First-principles data

Compound, Symmetry, Theory, Formation energy [eV per atom]
monoclinic Er2 Ho1 Li3 Te6, C2/m, r2SCAN+rVV10, -1.51